Formula & Case & Functional & Remark & Smallest bonded C–C distance [Å] & Longest C–C bond [Å] & Height h above the top non-H atom of the adsorbate-free slab [Å] \\
\hline
adsorbate-free cubic-phase TaN(100) with structural distortion & C atom (bonded to 3 C) of intact adsorbed Pt(MeCp)Me3, 0.65 nm⁻² coverage & r2SCAN+rVV10 & the thin slab distorts; the surface is metastable, as it has a lower form; partly dissociated, with a bond stretched by over 18% & 1.37 & 1.49 & 3.1 \\